DFT results

Compound	Symmetry	Functional	Enthalpy of formation [eV per atom]
CrTe3Se8	P-3m1	r2SCAN+rVV10	-0.16